Computed values

According to r2SCAN, BaZnO2 (Pnma) has a density of 6.15 g/cm³ and a cohesive energy of 4.50 eV/atom. According to r2SCAN+rVV10, ordered TlI0.5Br0.5 (#194) has a density of 6.55 g/cm³ and a cohesive energy of 2.70 eV/atom. According to PBE, Ti4Mo2TcCu (#123) has a density of 7.35 g/cm³, an energy above competing phases of 21 meV/atom, a cohesive energy of 5.72 eV/atom and a states at Fermi level of 0.97 per eV per atom. At the r2SCAN+rVV10 level, Tl3VO4 (thallium(I) orthovanadate) (#44) shows a density of 8.01 g/cm³, an energy above competing phases of -32 meV/atom and a cohesive energy of 4.61 eV/atom.